DFT results

Task: estimate the r2SCAN result for a Ga atom (bonded to 4 O; to 5 O without the defect; 2.09 Å from the defect) at an O vacancy (charge 0; the missing O was bonded to 3 Ga; nearest metals Ga at 1.4 Å, Ga at 1.7 Å, Ga at 2.1 Å, Ga at 3.1 Å and Ga at 3.6 Å) in amorphous oxide of In and Ga in the atomic ratio 1:5 (remark: not checked against measurements; a learned potential made the glass; with the core hole its sign may differ).
Answer: initial-state Ga 1s binding-energy shift (relative to its element's mean in the defect-free film) 0.46 eV and initial-state Ga 1s binding-energy shift (relative to the same atom without the defect) 0.55 eV

Task: estimate the r2SCAN result for a Zn atom (bonded to 4 O; 2.64 Å from the defect) at interstitial H (charge +1; as a hydroxyl; nearest metals Zn at 2.3 Å, Ga at 2.6 Å, Ga at 2.6 Å, Zn at 2.6 Å and Zn at 2.7 Å) in amorphous Ga-Zn oxide (Ga:Zn = 1:1) (remark: such values missed their lab check; a learned potential made the glass).
Answer: quadrupole coupling C_Q of ⁶⁷Zn 25.5 MHz and field-gradient asymmetry η 0.54